Calculated properties

Cu2HgSiSe2S2 [Fmm2, No. 42]
functional: r2SCAN+SOC
remark: The undoped crystal's own electrons and holes change the coefficient by 10 μV/K or more up to 10¹⁸ per cm³ at 600 K and up to 10¹⁹ at 900 K, and the second set's often at heavier doping and lower temperature too. Those values, of which some even have their sign reversed, hang on the gap, and on giving electrons and holes the same relaxation time. r2SCAN usually makes a gap too narrow. HSE06 gives these bands a gap of 1.30 eV
intrinsic electron or hole concentration at room temperature: 2.7e+14 per cm³
intrinsic electron or hole concentration at 600 K: 2.1e+17 per cm³
intrinsic electron or hole concentration at 900 K: 2.9e+18 per cm³

beta-gallium(III) selenide
functional: r2SCAN+SOC
intrinsic electron or hole concentration at 900 K: 2.6e+15 per cm³